Calculated properties

formula & theory & remark & result \\
\hline
a single Cu adatom on one layer of pseudomorphic Ru on Mo(110) & PBEsol & not checked against measurements; the added element's arrangement is assumed & hopping diffusion barrier in the easiest direction 0.586 eV; hopping diffusion barrier in the second easiest direction 0.586 eV; barrier for exchange with a surface atom 0.923 eV \\
a single Ru adatom on Ru(0001) with Ag in a quarter of its top layer & RPBE & not checked against measurements; the added element's arrangement is assumed & hopping diffusion barrier in the easiest direction 1.846 eV; barrier for exchange with a surface atom 1.718 eV \\
a single Si adatom on θ-TaN(0001), with a full layer of NH in the places of the next N & RPBE & the same calculation in r2SCAN+rVV10 missed its lab check on barriers; an idealized termination & hopping diffusion barrier in the easiest direction 0.655 eV \\
a single Cu adatom on Ta(110) with Zn in a quarter of its top layer & PBEsol & not checked against measurements; the added element's arrangement is assumed & hopping diffusion barrier in the easiest direction 0.492 eV; barrier for exchange with a surface atom 0.835 eV \\
a single N adatom on Cu(110) & PBEsol & the same calculation in r2SCAN+rVV10 missed its lab check on barriers & hopping diffusion barrier in the easiest direction 0.368 eV; hopping diffusion barrier in the second easiest direction 0.954 eV \\
a single Mo adatom on two layers of pseudomorphic Ru on Rh(111) & RPBE & not checked against measurements; the added element's arrangement is assumed & hopping diffusion barrier in the easiest direction 0.563 eV \\
isolated Ir adatom on Ir(111) with in-surface Ti at a concentration of 1/4 ML & PBEsol & not checked against measurements; the added element's arrangement is assumed & hopping diffusion barrier in the easiest direction 0.428 eV \\
a single Mo adatom on bare TaC(100) & r²SCAN+rVV10 & this method missed its lab check on barriers & hopping diffusion barrier in the easiest direction 0.286 eV \\
single Ru atom adsorbed on Co(0001) at a biaxial strain of −1.5% & RPBE & not checked against measurements & hopping diffusion barrier in the easiest direction 0.111 eV \\
single N adatom on bare Ti-terminated TiN(111) & RPBE & the same calculation in r2SCAN+rVV10 missed its lab check on barriers; the program warned about an electronic state; the slab's magnetism may be an artefact & hopping diffusion barrier in the easiest direction 0.722 eV \\
a single Cu adatom on two layers of pseudomorphic Ta on W(110) & RPBE & not checked against measurements; the added element's arrangement is assumed & hopping diffusion barrier in the easiest direction 0.264 eV \\
O adatom on Pt(111) & PBEsol & the same calculation in r2SCAN+rVV10 missed its lab check on barriers & hopping diffusion barrier in the easiest direction 0.674 eV \\
adsorbed Cu monomer on the clean (001) surface of beta-Mo$_2$N & r²SCAN+rVV10 & this method missed its lab check on barriers; the slab's magnetism may be an artefact & hopping diffusion barrier in the easiest direction 1.031 eV; hopping diffusion barrier in the second easiest direction 1.077 eV \\
Au/graphene (single adatom) & rev-vdW-DF2 & the same calculation in r2SCAN+rVV10 missed its lab check on barriers & hopping diffusion barrier in the easiest direction 0.033 eV \\
single Au adatom on bare α-quartz SiO2(0001), closed by siloxane bridges & r²SCAN+rVV10 & this method missed its lab check on barriers & hopping diffusion barrier in the easiest direction 0.065 eV; hopping diffusion barrier in the second easiest direction 0.065 eV \\
Zn adatom on bare GaN(10$\bar{1}$0) & HSE06//r²SCAN+rVV10 & the same calculation in r2SCAN+rVV10 missed its lab check on barriers & hopping diffusion barrier in the easiest direction 0.621 eV; hopping diffusion barrier in the second easiest direction 0.798 eV \\